Calculated properties

| Crystal | Space group | System | Functional | Remark | Result |
|---|---|---|---|---|---|
| insertion Ga(CH3)3(g) + SiCl2(g) → Ga(SiCl2CH3)(CH3)2(g) | - | - | ωB97X-D3(BJ) | - | d(Ga-C) for the reacting bond of reactant 1 1.97 Å; Mayer bond order of the reacting Ga-C bond in the first reactant 1.03; net charge on the Ga atom in reactant 1 by Hirshfeld partitioning 0.52 e |
| gas-phase reaction GaCl(NMe2)2 → GaCl(NMe2) + NMe2 | - | - | CCSD(T)//PBE0-D3(BJ) | not checked against measurements | ΔH_diss(298 K) of the bond 316.1 kJ mol⁻¹ |
| clean W(110) surface | - | tetrakis(dimethylamido)hafnium adsorbed on a full inhibitor layer of benzenethiol (bound by PhSH → C6H5* + S* + ½ H2; 2.0 per nm²), less one molecule per cell,, A = 1.48 nm², P = 10 Pa | transition-state theory on rev-vdW-DF2//r²SCAN+rVV10 | not checked against measurements; with estimated vibrations | log10 θ_eq of the intact molecule at 250 °C, neglecting reactions -6.1 |
| a-SiO2 surface with OH coverage of 4.1 nm⁻² | - | etch step (*O)3Si(OH) + H2O(g) + H2O(g) → (*O)2Si(OH)2 + *OH + H2O(g) (H2O breaking the Si-O back bond, with a second H2O as the proton's relay), Si site, reactant r(Si-O) = 1.60, 1.63, 1.64, 1.64 Å, rupture of the 1.64 Å bond, A_cell = 1.45 nm² | r²SCAN+rVV10 | one patch of a glass that a learned potential made; one site of one small amorphous model; the surface is metastable, as it has a lower form | Si-O distance at the transition state (a bond that the reaction forms) 1.75 Å; O-H distance at the transition state (a bond that the reaction forms, shorter of two) 1.07 Å; O-H distance at the transition state (a bond that the reaction forms, longer of two) 1.35 Å; O-H distance at the transition state (a bond that the reaction breaks, shorter of two) 1.10 Å; O-H distance at the transition state (a bond that the reaction breaks, longer of two) 1.42 Å; scissile Si–O bond length in the transition structure 1.84 Å |
| thermal ALD of Rh on Rh(111) from RhH(PF3)4, then NH3 | - | doses: 10 Pa for 2 s then 100 Pa for 10 s, with 5 s purges | a mean-field microkinetic model on r²SCAN+rVV10//rev-vdW-DF2 (worse than guessing on published processes) | this model missed its lab check; the slab's lower magnetic state isn't used; unlimited, CVD-like growth from an endless supply of gas, with solid Rh2P favoured; the precursor alone deposits more if its residues can form a compound | net Rh loading per cycle at T = 400 °C 0.37 atoms/nm² |
| gas-phase reaction HN(CH3)2 + cyclo[OSiH2OSiH2] → CH3N(CH3)SiH2OSiH2OH | - | second reactant: a molecular model of a siloxane ring of two Si; surface modeled: silica | transition-state theory with Eckart tunneling on ωB97M-V//ωB97X-D3(BJ) | not checked against measurements; overstated, as the saddle lies below the reactants | log10 of the high-pressure-limit rate constant (cm³ molecule⁻¹ s⁻¹) at 100 °C -15.5; log10 of the high-pressure-limit rate constant (cm³ molecule⁻¹ s⁻¹) at 200 °C -15.2; log10 of the high-pressure-limit rate constant (cm³ molecule⁻¹ s⁻¹) at 300 °C -15.0; log10 of the high-pressure-limit rate constant (cm³ molecule⁻¹ s⁻¹) at 400 °C -14.9 |
| a-InGaZnO4 obtained at a quenching rate of 270 K ps⁻¹ | - | O atom (bonded to 3 In and 1 Zn; 3.13 Å from the defect) at an O vacancy (charge 0; the missing O was bonded to 2 In and 2 Zn; nearest metals Zn at 1.5 Å, Zn at 1.9 Å, In at 1.9 Å, In at 2.4 Å and Ga at 3.5 Å) | LAK on r²SCAN geometries | such values missed their lab check; a learned potential made the glass | ¹⁷O C_Q -2.28 MHz |
| In-Zn-O in the amorphous phase (In:Zn at. ratio 1:1) | - | O atom (bonded to 1 In and 3 Zn; 2.44 Å from the defect) at interstitial H (charge -1; as H on metal; nearest metals Zn at 1.7 Å, In at 1.8 Å, Zn at 2.7 Å, Zn at 2.8 Å and Zn at 2.8 Å) | HSE06 on r²SCAN geometries | such values missed their lab check; a learned potential made the glass; usually not the lowest form at this charge | ¹⁷O C_Q -3.42 MHz |
| a free-standing (100) film of 6 cation layers cut from β (C2/m) Ga2O3 | - | indexed on a 12.2 × 3.0 × 5.8 Å cell, 2×1 cell, with 1 NH3 taken up on each face per 35 Å² cell | r²SCAN on r²SCAN+rVV10 geometries | not checked against measurements | E_surf (mean of both faces, relative to the crystal and free NH3 at 0 K) 0.3 J/m2; energy relative to the bulk β (C2/m) phase and free NH3 at 0 K 54.9 meV per cation; integral adsorption energy per NH3, starting from the uncovered film (negative for exothermic uptake) -0.827 eV |
| PtAl | P213 | free-standing 0.95 nm diameter [100] nanowire, 24 atoms per repeat, as Al12Pt12 | r2SCAN meta-GGA | - | electronic density of states at the Fermi energy, N(E_F) 0.419 states/(eV atom) |
| face-centered cubic Co | - | Rh on a lattice site | DFT (PBEsol) | the same calculation in RPBE missed its lab check | one third of the trace of the isotropic elastic dipole tensor, Tr(P)/3 (positive if the defect expands the lattice) 6.4 eV |
| amorphous La2O3 with one added Mo atom | - | averaged over the lowest-energy site in each cell | PBEsol on r²SCAN geometries | not checked against measurements; a learned potential made the glass; this method may prefer other sites | E(+5/+6) - E_VBM 1.54 eV; E(+4/+5) - E_VBM 1.93 eV; E(+3/+4) - E_VBM 2.17 eV |
| decomposition of chemisorbed or physisorbed C2H5 to surface-bound C2H4 and H on Al/Ni-terminated NiAl(110) | - | - | rev-vdW-DF2 | not checked against measurements | ΔE_r (each adsorbed species calculated separately) 0.06 eV |
| CH2C(N)NH2 on Ni/Si-terminated NiSi(111) | - | - | rev-vdW-DF2 | this method missed its lab check | formation energy relative to CH4(g), NH3(g) and H2(g) 1.21 eV |
| 4H-SiC | #186 | B substitutional on Si complexed with a C monovacancy, 4H polytype, charge 0, spin 1/2, on the hexagonal site of C and the quasi-cubic site of Si, about Cs symmetry, nucleus: C with 4 Si at 1.87 to 1.88 Å, 1.88 Å from the atom with the most spin | DD-PBE0 on HSE06 geometries | - | ¹³C isotropic hyperfine parameter a_iso 12.7 MHz; ¹³C anisotropic hyperfine parameter b (A∥ = a + 2b) 3.57 MHz; Voronoi atomic spin population ρ 0.038 electrons |
| amorphous In-Ga-Zn oxide (In:Ga:Zn = 5:1:6) | - | In atom (bonded to 6 O; to 5 O without the defect; 2.75 Å from the defect) at interstitial H (charge -1; as a hydroxyl; nearest metals Zn at 2.4 Å, Zn at 2.5 Å, Zn at 2.5 Å, Ga at 2.7 Å and In at 2.8 Å) | r2SCAN meta-GGA | not checked against measurements; a learned potential made the glass; it may ionize in a larger cell; metals trap two of the electrons, and in HSE06 such forms are almost never as stable as charge +1; includes a lasting rearrangement of the glass; without the cell's charged background, about 0.2 eV higher per unit of positive charge; with the core hole its sign may differ | In 1s binding energy shift without final-state effects, relative to the In average in the defect-free film 0.13 eV; initial-state In 1s core-level shift (CLS) from the same atom's binding energy in the pristine structure -0.16 eV |